First-principles data

elementary step Ru(acac)2(CO)2(ads) → Ru(acac)(CO)2(ads) + acac(ads) on CO-precovered Ru(10-15) (5.9 CO/nm²), 1.69 nm² cell, acac: acetylacetonate / rev-vdW-DF2 (remark: this method missed its lab check on clean surfaces' barriers; any barrier to entering the layer is left out; DFT didn't follow the whole path) / transition-state energy referenced to the vapor-phase reactant -1.49 eV
dissociation of adsorbed Si2H6 into adsorbed SiH3SiH2 and H on I-precovered Mo(110) (6.2 I atoms per nm²), periodic surface cell of 1.12 square nanometres / RPBE//rev-vdW-DF2 (remark: any barrier to entering the layer is left out; the saddle is mainly another motion than the bond's breaking; a reactant or product has no intact minimum) / transition-state energy referenced to the vapor-phase reactant 0.89 eV
(CH3)3CNH2* dissociation to CH3C(CH2)(CH3)NH2* and H* on Ir(111) with 1.9 preadsorbed methylcyclopentadienyl groups per nm², periodic surface cell of 1.61 square nanometres / optB88-vdW//rev-vdW-DF2 (remark: the same calculation in rev-vdW-DF2 missed its lab check on clean surfaces' barriers; any barrier to entering the layer is left out) / transition-state energy referenced to the vapor-phase reactant -0.41 eV
reaction N2H4* → 2 NH2* on Rh(211) precovered with 1.7 hfac per nm², 1.78 nm² cell, hfac: hexafluoroacetylacetonate / r2SCAN+rVV10//rev-vdW-DF2 (remark: the same calculation in rev-vdW-DF2 missed its lab check on clean surfaces' barriers; the layer has a lower arrangement that the search missed; the search may have missed a lower arrangement of the layer; any barrier to entering the layer is left out; the slab's lower magnetic state isn't used) / transition-state energy referenced to the vapor-phase reactant -1.90 eV